{"formula": "S in place of one Ir atom 2.3 Å below the Al/Ir-terminated IrAl(110) surface", "case": "S relaxes off the site", "xc": "BEEF-vdW on rescaled rev-vdW-DF2 geometries", "remark": "the same calculation in rev-vdW-DF2 missed its lab check on pure metals; metastable, as the impurity lies over 1 eV lower away from the site", "substitutional formation energy E_f (μ_S from gaseous H2S minus H2, μ_Ir from bulk solid Ir) [eV]": 2.92, "segregation energy ΔE_seg referenced to a like site 4.4 Å beneath the surface (negative values favour this site) [eV]": -0.97}
{"formula": "chlorine-transfer step Cp2ScCl* + AlI3* → Cp2Sc* + AlClI3* on Al3Sc(111) with Al/Sc termination", "xc": "harmonic transition-state theory on r2SCAN+rVV10//rev-vdW-DF2", "remark": "the same calculation in rev-vdW-DF2 missed its lab check on barriers; further bonds break past the saddle", "log10 of the forward rate coefficient in s⁻¹ per surface site at 200 °C, for unit coverages of the reactants": 3.6, "log10 of the forward rate coefficient in s⁻¹ per surface site at 300 °C, for unit coverages of the reactants": 5.2, "log10 of the forward rate coefficient in s⁻¹ per surface site at 400 °C, for unit coverages of the reactants": 6.3, "log10 of the reverse rate constant in s⁻¹ at 300 °C, per site at unit coverages": 12.2}
{"formula": "SiC", "sg": "P63mc", "case": "C on Si's site at the triple Shockley stacking fault (5,3) on (0001), 4H polytype, Zhdanov numbers counted towards the Si face, charge 0", "xc": "HSE06 on r2SCAN geometries (VASP)", "remark": "not checked against measurements", "ΔE_seg = E(site nearest fault plane) − E(bulk cubic site) [eV]": 0.019, "E_seg at the lowest-energy site near the fault (referenced to the cubic site in the bulk, negative means bound) [eV]": -0.010}
{"formula": "non-crystalline Ga2O3", "case": "O vacancy holding one H (charge 0; as H on metal; the missing O was bonded to 4 Ga; nearest metals Ga at 1.6 Å, Ga at 2.0 Å, Ga at 2.2 Å, Ga at 2.2 Å and Ga at 3.3 Å)", "xc": "HSE", "remark": "not checked against measurements; a learned potential made the glass; it may ionize in a larger cell", "energy measured from the midpoint of the two neighbouring charge states' energies (never thermodynamically stable if positive) [eV]": 0.65}
{"formula": "gas-phase ligand exchange between HfF4 and AlI3 to form HfF3I and AlFI2", "xc": "PW6B95-D3(BJ)//ωB97X-D3(BJ)", "remark": "not checked against measurements", "reaction enthalpy ΔHr (298 K) [kJ/mol]": 6.4}
{"formula": "gaseous PBr3", "case": "name: phosphorus tribromide", "xc": "ωB97X-D3(BJ)", "P–Br distance (center to ligand) [Å]": 2.206, "minimum Br-P-Br angle [deg]": 100, "largest bromine–phosphorus–bromine bond angle [deg]": 101}
{"formula": "isolated neutral Zr–Cs diatomic system", "case": "lowest electronic state found, spin-unrestricted", "xc": "scalar-relativistic CCSD(T)", "remark": "less sure, as one determinant describes the pair poorly; unlike r2SCAN's", "number of unpaired electrons (nα − nβ) at r = 2.6 Å": 3}
{"formula": "near-interface Si dangling bond backed by three Si, SiO2 on Si(001), model 3", "case": "0.9 Å into the Si from interface 2", "xc": "r²SCAN", "remark": "one site in one model; one charge is only metastable; the same calculation in HSE06 failed its lab check", "thermodynamic transition level ε(+1/0) relative to the Si valence band maximum [eV]": -0.30}
{"formula": "ZrO2(-111) (monoclinic phase, bare surface)", "case": "ligand transfer O* + SO2Cl2 → O-SO2Cl* + Cl*, which hands Cl to a top Zr atom (originally bonded to 6 O), 1.33 nm² cell", "xc": "HSE06-D3(BJ)//r2SCAN+rVV10", "remark": "not checked against measurements", "activation barrier relative to the adsorbed state [eV]": 0.59, "ETS relative to the separated reactants [eV]": -0.41, "reverse activation energy [eV]": 3.22, "overall energy barrier (largest energy rise from any state to any later state) [eV]": 0.59}
{"formula": "electron-impact cracking of SiH2(NH2) gas to SiH2⁺ + NH2 + 2e⁻", "xc": "B2GP-PLYP-D3(BJ)//ωB97X-D3(BJ)", "remark": "not checked against measurements", "reaction threshold energy from thermochemistry at 0 K [eV]": 12.39}
{"formula": "fourth transition state in the aqueous cleavage of the Si-N bond of Si(NHSiH3)(NH2)2-NH2 (a cluster model of silicon nitride) by acid hydrolysis with H3O⁺", "case": "3 further explicit waters, etchant at 1 mol/L, associative path; at this point: Si-N breaks", "xc": "B3LYP-D4/C-PCM", "length of the Si–N bond to the leaving group [Å]": 2.845, "magnitude of the imaginary vibrational frequency [1/cm]": 110}
{"formula": "BuPO3H2 adsorbed on bare Mo(110)", "case": "coverage 0.65 per nm², intact", "xc": "vdW-DF2", "closest bonding distance of adsorbate O to surface Mo [Å]": 2.37}